First-principles data

With DFT (r2SCAN), we obtain for a Zn atom (bonded to 4 O; 3.15 Å from the defect) (the lower in coupling of 2 such) at interstitial H (charge +1; as a hydroxyl; nearest metals Ga at 2.4 Å, Zn at 2.4 Å, Zn at 2.6 Å, Zn at 2.9 Å and Zn at 3.2 Å) in a-InGaZnO₄ cooled at a rate of 270 × 10¹² K/s (remark: such values missed their lab check; a learned potential made the glass) a ⁶⁷Zn quadrupolar coupling constant C_Q of 14.4 MHz and a ηQ of 0.57.